tetragonal AgZn<sub>2</sub>AlO<sub>4</sub> [I-42m, tetragonal] by PBEsol, with HSE06's band energies → electron weighted mobility μ<sub>w</sub> (mobility × DOS mass^(3/2)) 27 cm2/V·s, electron mobility along the c axis of a tetragonal, trigonal or hexagonal crystal 150 cm2/V·s
MgAl2GeN4 [I-42m] by PBEsol, with HSE06's band energies → electron weighted mobility μ<sub>w</sub> (mobility × DOS mass^(3/2)) 260 cm2/V·s, c-axis electron mobility 340 cm2/V·s
BaZrN2 [P4/nmm] by PBEsol, with HSE06's band energies → electron weighted mobility μ<sub>w</sub> (mobility × DOS mass^(3/2)) 87 cm2/V·s, μ(m*<sub>DOS</sub>/m<sub>0</sub>)^(3/2) for holes 33 cm2/V·s, basal-plane hole mobility (tetragonal, trigonal or hexagonal crystal) 52 cm2/V·s, electron mobility along the c axis of a tetragonal, trigonal or hexagonal crystal 0.0 cm2/V·s, ambipolar carrier mobility 54 cm2/V·s
LiAlTe2 [I-42d] by PBEsol, with HSE06's band energies → electron weighted mobility μ<sub>w</sub> (mobility × DOS mass^(3/2)) 49 cm2/V·s, c-axis electron mobility 130 cm2/V·s
CdZnSi2P4 [I-4] by PBEsol, with HSE06's band energies → electron weighted mobility μ<sub>w</sub> (mobility × DOS mass^(3/2)) 150 cm2/V·s, c-axis electron mobility 260 cm2/V·s
tetragonal MgCd<sub>4</sub>S<sub>5</sub> [I-4, tetragonal] by PBEsol, with HSE06's band energies → electron weighted mobility μ<sub>w</sub> (mobility × DOS mass^(3/2)) 28 cm2/V·s, c-axis electron mobility 320 cm2/V·s
trigonal InGeO<sub>3</sub> [P-31m, trigonal] by PBEsol, with HSE06's band energies → electron weighted mobility μ<sub>w</sub> (mobility × DOS mass^(3/2)) 35 cm2/V·s, electron mobility along the c axis of a tetragonal, trigonal or hexagonal crystal 280 cm2/V·s
chalcopyrite MgSiAs<sub>2</sub> [I-42d, tetragonal] by PBEsol, with HSE06's band energies → electron weighted mobility μ<sub>w</sub> (mobility × DOS mass^(3/2)) 110 cm2/V·s, c-axis electron mobility 450 cm2/V·s
CuAu-ordered GaAlN2 [P-4m2] by PBEsol, with HSE06's band energies → electron weighted mobility μ<sub>w</sub> (mobility × DOS mass^(3/2)) 150 cm2/V·s, electron mobility along the c axis of a tetragonal, trigonal or hexagonal crystal 830 cm2/V·s
chalcopyrite MgSnAs<sub>2</sub> by PBEsol, with HSE06's band energies → electron weighted mobility μ<sub>w</sub> (mobility × DOS mass^(3/2)) 110 cm2/V·s, electron mobility along the c axis of a tetragonal, trigonal or hexagonal crystal 3900 cm2/V·s
tetragonal Be<sub>2</sub>TeS [I-42d, tetragonal] by PBEsol, with HSE06's band energies → electron weighted mobility μ<sub>w</sub> (mobility × DOS mass^(3/2)) 180 cm2/V·s, μ(m*<sub>DOS</sub>/m<sub>0</sub>)^(3/2) for holes 120 cm2/V·s, basal-plane hole mobility (tetragonal, trigonal or hexagonal crystal) 190 cm2/V·s, electron mobility along the c axis of a tetragonal, trigonal or hexagonal crystal 310 cm2/V·s, ambipolar carrier mobility 313 cm2/V·s
tetragonal Ga<sub>3</sub>AlP<sub>4</sub> [I-42m, tetragonal] by PBEsol, with HSE06's band energies → electron weighted mobility μ<sub>w</sub> (mobility × DOS mass^(3/2)) 410 cm2/V·s, electron mobility along the c axis of a tetragonal, trigonal or hexagonal crystal 310 cm2/V·s